At the r2SCAN level, a Ti_V center in GaVO4 (space group #63) (sublattice concentration 1/6) shows a substitution energy of 1.24 eV. At the PBEsol level, W6Nb3Mo3Pt4 (space group #42) shows a cell volume per atom of 15.6 A^3/atom. According to rev-vdW-DF2, a two-dimensional (2D) nanosheet of InGa2Te2Se (space group #8) (number of layers: 1) has an electron effective mass of 0.29 m_e. At the r²SCAN+rVV10 level, ScGe2BiTe5 (space group #160) shows a density of states within about 0.4 eV of the Fermi energy of 0.209 states/eV per atom.